Calculated properties

alpha-Al2O3 in R-3c, W_i, charge 0, atom: Al with 6 O at 1.82 to 2.04 Å, 4.7 Å from the defect / HSE06 ΔSCF on r2SCAN geometries (remark: such values missed their lab check, which had only other elements) / Al 2p core-level shift relative to the perfect crystal: 0.37 eV
Al2O3 on cation-terminated In0.5Ga0.5As(001), Al atom (bonded to 3 O at 1.79 to 1.86 Å and 1 Al at 2.69 Å; 1.6 Å from the defect's centre; 5.4 Å into the amorphous Al2O3 from the interface) at an O vacancy (charge 0; 5.8 Å into the amorphous Al2O3 from the interface) in a stack / r2SCAN ΔSCF on HSE06 geometries (remark: atoms' shifts narrowly missed their lab check; one small model of the interface; the alloy is an ordered stand-in; the frozen core made Al's shifts 12% off in test molecules) / E_B − ⟨E_B⟩ for Al 2p (average taken inside the amorphous Al2O3 without the defect): -1.17 eV
amorphous Al2O3 film on amorphous SiO2, Al atom (bonded to 4 O at 1.70 to 1.93 Å; 2.6 Å from the defect's centre; 3.0 Å into the amorphous Al2O3 from the interface) at an O vacancy (charge +2; 0.6 Å into the amorphous Al2O3 from the interface) in a stack / r2SCAN ΔSCF on HSE06 geometries (remark: atoms' shifts narrowly missed their lab check; one small model of the interface; the frozen core made Al's shifts 12% off in test molecules) / E_B − ⟨E_B⟩ for Al 2p (average taken inside the amorphous Al2O3 without the defect): 1.35 eV
monoclinic HfO2, Al_Hf–Al_Hf pair, charge -2, atom: Al with 5 O at 1.85 to 2.02 Å, part of the defect / r2SCAN ΔSCF (remark: such values missed their lab check, which had only other elements) / Al 2p core-level shift with respect to Al_Hf in the -1 charge state: -0.25 eV / Al 2p initial-state CLS vs. Al_Hf (q = -1): -0.28 eV / final-state relaxation contribution to the Al 2p BE shift (reference: Al on the Hf sublattice at charge -1): 0.03 eV
amorphous Al2O3 film on amorphous InGaZnO4, Al atom (bonded to 5 O at 1.74 to 1.98 Å; 2.2 Å from the defect's centre; 2.9 Å into the amorphous Al2O3 from the interface) at an O vacancy (charge +2; 5.1 Å into the amorphous Al2O3 from the interface) in a stack / PBEsol ΔSCF on HSE06 geometries (remark: atoms' shifts narrowly missed their lab check; one small model of the interface; includes a wider rearrangement of the stack; the frozen core made Al's shifts 12% off in test molecules) / Al 2p core-level shift (CLS) referenced to the same atom in the defect-free cell: 0.90 eV / initial-state part of the defect-induced Al 2p BE shift (same atom, with vs. without the defect): 0.93 eV / contribution of final-state screening to the aluminum 2p XPS shift compared with the same atom without the defect: -0.03 eV
zincite (ZnO), Al_Zn–Sn_Zn pair, charge +1, atom: Al with 4 O at 1.76 to 1.80 Å, part of the defect / r2SCAN ΔSCF (remark: such values missed their lab check, which had only other elements) / Al 2p core-level shift with respect to Al_Zn in the +1 charge state: -0.22 eV / Al 2p initial-state CLS vs. Al_Zn (q = +1): -0.16 eV / final-state relaxation contribution to the Al 2p BE shift (reference: Al on the Zn sublattice at charge +1): -0.06 eV
amorphous Al2O3 on β-Ga2O3(-201), Al atom (bonded to 3 O at 1.79 to 1.86 Å and 1 Al at 2.63 Å; 1.6 Å from the defect's centre; 4.7 Å into the amorphous Al2O3 from the interface) at an O vacancy (charge 0; 5.4 Å into the amorphous Al2O3 from the interface) in a stack / r2SCAN ΔSCF on HSE06 geometries (remark: atoms' shifts narrowly missed their lab check; one small model of the interface; the glass has partly ordered; the frozen core made Al's shifts 12% off in test molecules) / Al 2p core-level shift (CLS) referenced to the same atom in the defect-free cell: -1.31 eV
amorphous ZrO2 film on amorphous Al2O3, Al atom (bonded to 3 O at 1.84 to 1.86 Å and 1 Zr at 3.18 Å; 1.6 Å from the defect's centre; 0.2 Å into the amorphous ZrO2 from the interface) at an O vacancy (charge 0; 1.7 Å into the amorphous ZrO2 from the interface) in a stack / PBEsol ΔSCF on HSE06 geometries (remark: atoms' shifts narrowly missed their lab check; one small model of the interface; the frozen core made Al's shifts 12% off in test molecules) / Al 2p core-level shift (CLS) referenced to the same atom in the defect-free cell: -1.07 eV / initial-state part of the defect-induced Al 2p BE shift (same atom, with vs. without the defect): -0.42 eV / contribution of final-state screening to the aluminum 2p XPS shift compared with the same atom without the defect: -0.65 eV
amorphous Al2O3 film on amorphous InGaZn4O7, Al atom (bonded to 5 O at 1.77 to 1.96 Å; 1.8 Å into the amorphous Al2O3 from the interface) in a stack / r2SCAN ΔSCF on HSE06 geometries (remark: atoms' shifts narrowly missed their lab check; one small model of the interface; the frozen core made Al's shifts 12% off in test molecules) / Al 2p binding energy shift relative to the average inside the amorphous Al2O3: -0.03 eV
diamond-cubic Ge in Fd-3m, Al on Ge's site next to N on Ge's site, at the measured lattice, charge -2, atom: Al with 1 N at 1.87 Å and 3 Ge at 2.49 to 2.54 Å, part of the defect / HSE06 ΔSCF on r2SCAN geometries (remark: such values missed their lab check, which had only other elements; one k-point can split like atoms by about 0.3 eV) / Al 2p core-level shift with respect to Al_Ge in the -1 charge state: 0.57 eV
InGaZnO4 in P2/m, Al on Ga's site next to Hf on In's site, Ga and Zn ordered in rows, charge +1, on the In site with 6 O at 2.17 to 2.23 Å, atom: Al with 5 O at 1.81 to 2.00 Å, part of the defect / r2SCAN ΔSCF (remark: such values missed their lab check, which had only other elements) / Al 2p core-level shift with respect to Al_Ga in the 0 charge state: 0.39 eV / Al 2p initial-state CLS vs. Al_Ga (q = 0): 0.39 eV / final-state relaxation contribution to the Al 2p BE shift (reference: Al on the Ga sublattice at charge 0): 0.00 eV
Al2O3/GaN(0001) interface, Al atom (bonded to 3 O at 1.78 to 1.82 Å and 1 Al at 2.58 Å; 1.8 Å from the defect's centre; 1.9 Å into the amorphous Al2O3 from the interface at the Ga face (0001) of GaN) at an O vacancy (charge 0; 2.7 Å into the amorphous Al2O3 from the interface at the Ga face (0001) of GaN) in a stack / PBEsol ΔSCF on HSE06 geometries (remark: atoms' shifts narrowly missed their lab check; one small model of the interface; the glass has partly ordered; the frozen core made Al's shifts 12% off in test molecules) / E_B − ⟨E_B⟩ for Al 2p (average taken inside the amorphous Al2O3 without the defect): -1.35 eV / ΔE_init(Al 2p) relative to the mean binding energy inside defect-free a-Al2O3: -0.74 eV / final-state contribution to the Al 2p core-level shift relative to the mean line inside defect-free amorphous Al2O3: -0.61 eV